| compound | space group | system | method | remark | result |
|---|---|---|---|---|---|
| ScIn2Se4 (scandium indium selenide) | R-3m | two-dimensional crystal, 1 monolayer | rev-vdW-DF2 | - | cleaving energy 0.30 J/m² |
| SrCaRu2Ge2 | P4mm | neutral Ca-on-Sr antisite, 24-atom cell | r2SCAN | - | mean density of states in a window of roughly ±0.4 eV centred on EF 0.390 states/eV per atom |
| (11-20) C1 Ge3 Sn2 surface | P3m1 | d_slab = 3.9 Å | HSE06 | - | calculated direct band gap 1.087 eV |
| MgVO2 (magnesium vanadium oxide) | C2/m | v(V)[0] defect, 32-atom supercell, referenced to the pure elements | r²SCAN+D3(BJ)-ATM | - | ΔEf 0.53 eV |
| FeCo3PtNi3 intermetallic | R-3m | Al(Fe) defect, 1-in-4 replacement | r2SCAN | - | mean density of states in a window of roughly ±0.4 eV centred on EF 0.858 states/eV per atom; spin polarization near the Fermi level -68.61 %; cell spin magnetic moment 40.35 μB; highest spin magnetic moment among all atomic sites 3.125 μB |
| Ag1 Nb1 S2 Se1 | Cmc21 | - | HSE06 | doubtful: it includes the strain energy of another functional's geometry | E_form -0.72 eV/atom |
| (010) Cd1 Se4 Te1 Zn4 surface | Imm2 | d_slab = 8.2 Å | HSE06 | - | mean nearest-neighbour distance 2.467 Å; extent of the slab's atomic coordinates along the surface normal 6.924 Å; shortest interatomic contact 2.414 Å |
| SrHfIr2Al intermetallic | I-4m2 | (100) surface plane, d_slab = 4.2 Å | HLE17 | - | mean density of states in a window of roughly ±0.2 eV centred on EF 0.852 states/eV per atom |
| KRhSe2 (potassium rhodium selenide) | R3m | - | WC | - | calculated bandgap energy 0.72 eV |
| CaTi2O4 (calcium titanium oxide) | Cmcm | - | GFN1-xTB (tight binding) | - | mean density of states in a window of roughly ±0.4 eV centred on EF 0.852 states/eV per atom |
| Ga2STe2 | Imm2 | (100) surface, 12.3 Å film | HSE06 | - | calculated bandgap energy 2.40 eV |
| As2 In7 P4 Sb1 | Imm2 | Sn(In) defect (site 6 of 7), 1-in-14 replacement | r2SCAN | - | substitution energy E_sub 1.35 eV |